Crystal  Symmetry  Case  Functional  Result  experiment
hexagonal Hf₅Si₃  P6₃/mcm  (10-12) face  r2SCAN meta-GGA  WF 3.97 eV  -
trigonal Pt₃Ni₂Mn  P-3m1  -  r2SCAN meta-GGA  volume 13.8 A^3/atom  -
orthorhombic RuO₂  Pnma  (0 1 3) face  r2SCAN+rVV10  WF 5.84 eV  RuO2 (P42/mnm): work function = 5.1 eV
AgAl3  Pm-3m  -  r2SCAN+rVV10  ΔHf 0.08 eV per atom  -